Computed values

We ran DD-PBE0 on HSE06 geometries on a Si–B defect pair (Si_C–B_C) in diamond (C) (charge 0, spin 1/2, about C3v symmetry, nucleus: C with 4 C at 1.53 to 1.55 Å, 4.2 Å from the atom with the most spin, mean of 3 alike) and found that its ¹³C Fermi contact term a is 5.09 MHz, its dipolar ¹³C hyperfine coupling constant T (A∥ = a_iso + 2T) is 2.29 MHz and its site spin magnetisation (Voronoi-cell integration) is 0.015 electrons.
We ran HSE06 on a Mg–B defect pair (Mg_Si–B_C) in 4H-SiC (4H polytype, charge 0, spin 1/2, on the hexagonal site of Si and the quasi-cubic site of C, about C1 symmetry, nucleus: C with 4 Si at 1.88 to 1.89 Å, 2.9 Å from the atom with the most spin) (remark: this charge is never the stable one) and found that its ¹³C Fermi contact term a is 11.9 MHz, its dipolar ¹³C hyperfine coupling constant T (A∥ = a_iso + 2T) is 6.50 MHz, its site spin magnetisation (Voronoi-cell integration) is 0.058 electrons, its atomic s spin population ρs (PAW sphere) is 0.003 electrons and its Np↑ − Np↓ in the atom's PAW sphere is 0.035 electrons.